First-principles data

Formula  Case  Theory  Remark  Result
aqueous cleavage of the Si-Si bond of SiH(NH2)2-SiH3 (a cluster model of silicon-rich nitride) by water  +3 explicit H2O, pure H2O, associative  PBE0-D3(BJ)/SMD//B3LYP-D4  this method missed its lab check  Gibbs energy change ΔG for forming the prereaction complex from the separated reactants at 25 °C 9.8 kJ/mol; G(TS1) − ΣG(isolated reactants) at 25 °C (Si–O bond formation and 2 H transfers) 65.1 kJ/mol; ΔG for forming the first intermediate, an adduct, from the separate reactants at 25 °C -8.4 kJ/mol; relative Gibbs energy of TS2 (hydrogen transfer, 25 °C, separated reactants as zero) 15.9 kJ/mol; Gibbs free energy of the second intermediate (adduct) relative to the separated reactants at 25 °C -4.2 kJ/mol; Gibbs energy ΔG of transition state 3 (silicon–oxygen bond formation) at 25 °C with respect to the reactants at infinite separation 35.4 kJ/mol
tungsten disulfide  primary knock-on sulfur atom, 2H, 3-fold W-coordinated, 168 atoms at 0 K, r2SCAN+rVV10 cell, knock-on direction ~3° off [11-20], 47° off a bond direction, 0.2 Å miss distance to the S atom 3.2 Å downstream, E_PKA = 24.8 eV, one trajectory  r²SCAN molecular dynamics  -  potential energy relative to the perfect crystal at 444.04 fs 13.47 eV; potential energy relative to the perfect crystal at 664.99 fs 12.55 eV
amorphous solid Ru45Si30O25  rapidly cooled from the liquid state  LDA on PBEsol geometries  its elements have begun to separate, so it may depend on the cell's size; a learned potential made the glass  electronic density of states at the Fermi energy 0.56 states/(eV atom)
amorphous indium gallium zinc oxide with an atomic ratio of In:Ga:Zn = 3:1:1  O atom (bonded to 2 In and 1 Ga; 2.57 Å from the defect) at interstitial H (charge -1; as H on metal; nearest metals In at 1.9 Å, In at 2.0 Å, Zn at 2.7 Å, Ga at 2.9 Å and In at 3.4 Å)  DFT-r2SCAN  such values missed their lab check; a learned potential made the glass; usually not the lowest form at this charge; the sign means little, as η is near 1  C_Q (e²qQ/h) of ¹⁷O -5.21 MHz; asymmetry parameter of the nuclear quadrupole interaction 0.96
a-SiO2 (4.1 F/nm²)  N atom (bonded to H and 2 C, and to Si of the surface) of intact adsorbed HNMe2, 0.69 nm⁻² coverage  PBEsol ΔSCF on r²SCAN+rVV10 geometries  its lab check passed, but had no case like this; one small patch, and a learned potential made the glass; the surface is metastable, as it has a lower form  binding energy Eb of the nitrogen 1s level with respect to the vacuum level of the surface without adsorbates (calibrated to one measured line) 407.01 eV
hydroxylated monoclinic HfO2(-111), with 2.3 terminal OH and 2.3 bridging OH per nm²  band of the skeletal bend at Mo bonded to Cl and four O (mixed with the skeletal bend at Hf bonded to seven O; one mode per cell) at the reacting site before the step O-H* + O-MoO2Cl* → (O)2MoO2* + HCl (earlier: MoO2Cl2 binds at O-H and loses Cl as HCl), 1.3 nm² cell  r²SCAN+rVV10  such values missed their lab check in r2SCAN+rVV10; other bonds also changed, which the equation doesn't show; less sure, as it couples to atoms that were held  harm. freq. 305 cm^-1; harmonic wavenumber ν̃ of the deuterated analogue (D instead of H) 304 cm^-1
H2* dissociation to 2 H* on acac/Ru(10-15) at 2.4 acac/nm²  1.69 nm² cell, acac: acetylacetonate  optB88-vdW//rev-vdW-DF2  the same calculation in rev-vdW-DF2 missed its lab check on clean surfaces' barriers  activation energy of the reverse reaction from the separately adsorbed products 0.64 eV; TS energy vs. gas-phase reactant -0.33 eV
coherent periodic TiO2/HfO2 multilayer in the anatase structure with (001)-oriented layers  2/1 cation-layer sequence, relaxed at zero stress, symmetry C2/c, ideal anatase axes, a ≤ b, 0 K single domain, strain frozen  r²SCAN+rVV10 with PBEsol's Born charges and ε∞  this method missed its lab check  mean out-of-plane relative permittivity over a field sweep of ±1 MV cm⁻¹ 20.3; field-induced out-of-plane polarization at 1 MV/cm 1.71 μC/cm²; stored energy density U at 1 MV/cm along the stacking direction 0.85 J/cm³